DFT results

ZrSiO4 in I4_1/amd, O-site Se / HSE06 hybrid DFT (remark: this charge state isn't settled) / distance from the Se atom to its nearest neighbour, O (charge +2): 1.82 Å / displacement of the Se atom from the lattice site (charge +2): 0.72 Å / distance from the Se atom to its nearest neighbour, Si (charge 0): 2.10 Å / displacement of the Se atom from the lattice site (charge 0): 0.49 Å / distance from the Se atom to its nearest neighbour, Si (charge -2): 2.44 Å / displacement of the Se atom from the lattice site (charge -2): 0.33 Å
argutite (GeO2), O-site Se / HSE06 hybrid DFT (remark: this charge state isn't settled) / distance from the Se atom to its nearest neighbour, O (charge +4): 1.75 Å / displacement of the Se atom from the lattice site (charge +4): 1.24 Å / distance from the Se atom to its nearest neighbour, Ge (charge +1): 2.21 Å / displacement of the Se atom from the lattice site (charge +1): 0.29 Å / distance from the Se atom to its nearest neighbour, Ge (charge 0): 2.19 Å / displacement of the Se atom from the lattice site (charge 0): 0.48 Å